DFT results

Q: What does SCAN give for Mg3YTe4 in Cmmm (+3% biaxial strain in the (001) plane)?
A: The power reflection coefficient at 589 nm is 20.31 %, the real refractive index (589 nm) is 2.622, the k at 589 nm is 0.208, the real refractive index (193 nm) is 1.282 and the k at 193 nm is 2.290.

Task: estimate the HSEsol result for PdNiBaP4 in I-4m2.
Answer: cell volume per atom 18.1 Å3/atom

Q: What does HLE17 give for GeMg4O5 in I4/mmm (at 20 gigapascals)?
A: The power reflection coefficient at 589 nm is 13.94 %, the real refractive index (193 nm) is 1.918 and the k at 193 nm is 0.333.

Q: What does HSE06 give for a freestanding sheet of InSiTe3 (biaxial strain ε∥ = -1.5%)?
A: The CBM depth below vacuum is 4.12 eV.